Ta3Au2N2 (space group P63/mmc) by DFT-r2SCAN → formation energy per atom -0.64 eV per atom
Hf₉Ta₇N₂₄ (space group P-1) by DFT-r2SCAN → formation energy per atom -1.58 eV per atom
SmAgTe₂ (space group P-42₁m) by r2SCAN+rVV10 → formation energy per atom -1.08 eV per atom
YPtAsO₆ (space group P-31c) by DFT-r2SCAN → formation energy per atom -1.91 eV per atom
Co₂GaB₂ (space group Immm) by DFT-r2SCAN → formation energy per atom -0.18 eV per atom
LaPaNi₂Si₂ (space group P-3m1) by DFT-r2SCAN → formation energy per atom -0.75 eV per atom
VO₂Br (space group P2₁/m) by r2SCAN+rVV10 → formation energy per atom -2.01 eV per atom
CsLaRu₄As₄ (space group P4mm) by DFT-r2SCAN → formation energy per atom -0.45 eV per atom
NbSe3 (space group P21/m) by r2SCAN+rVV10 → formation energy per atom -0.80 eV per atom
Si₂ON₂ (disilicon dinitride oxide) (space group R-3m) by rev-vdW-DF2 → formation energy per atom -1.57 eV per atom; vs experiment: Si2ON2 (sinoite, Cmc21): formation enthalpy = -1.84 eV/atom (298.15 K)
NbGeB (space group Cmcm) by DFT-r2SCAN → formation energy per atom -0.44 eV per atom
Sb₂O₅ (antimony pentoxide) (space group P4₂/mnm) by DFT-HSE06 → formation energy per atom -1.23 eV per atom; vs experiment: Sb2O5 (cubic): formation enthalpy = -234.4 kcal/mol (298 K)
Zn₃BeTe₄ (space group Pmn2₁) by r2SCAN+rVV10 → formation energy per atom -0.50 eV per atom
CuMnSe₂ (space group R3m) by DFT-r2SCAN → formation energy per atom -0.56 eV per atom
BaLaRhTiO₆ (space group P2₁/m) by DFT-r2SCAN → formation energy per atom -2.92 eV per atom
Mo₇Se₈ (space group P-1) by DFT-r2SCAN → formation energy per atom -0.55 eV per atom
LiBiIn₄Al₄F₃₀ (space group P-1) by r2SCAN+rVV10 → formation energy per atom -3.15 eV per atom
Mn₂SbAs (space group P-6m2) by DFT-r2SCAN → formation energy per atom -0.30 eV per atom
AuAsS₂ (space group R-3) by r2SCAN+rVV10 → formation energy per atom -0.02 eV per atom
NaTa₃N₄ (space group P6₃/mmc) by r2SCAN+rVV10 → formation energy per atom -1.12 eV per atom
ScAlW3O12 (space group P213) by DFT-r2SCAN → formation energy per atom -2.68 eV per atom
CdIn₂ZrS₆ (space group I4₁md) by r2SCAN+rVV10 → formation energy per atom -1.06 eV per atom
BaZn₃Al₂ (space group Cmmm) by DFT-r2SCAN → formation energy per atom -0.22 eV per atom
BiAl(BO3)2 (space group R-3) by DFT-r2SCAN → formation energy per atom -2.48 eV per atom